DFT results

According to PBEsol, Pd3Se2 (space group R32) has an atomic volume of 18.3 Å³ per atom.
According to B3LYP, Cd4SO3 (space group P6_3mc) has a theoretical electronic band gap of 1.60 eV.